Calculated properties

* Ca4YO(BO3)3 [Cm]: r²SCAN r.m.s. amplitude of vibration of calcium parallel to the a axis at 298 K 0.086 Å, b-axis RMS displacement of Ca at 298 K 0.104 Å, u_rms of Ca along c at 298 K 0.083 Å, r.m.s. amplitude of vibration of yttrium parallel to the a axis at 298 K 0.070 Å, b-axis RMS displacement of Y at 298 K 0.094 Å, u_rms of Y along c at 298 K 0.065 Å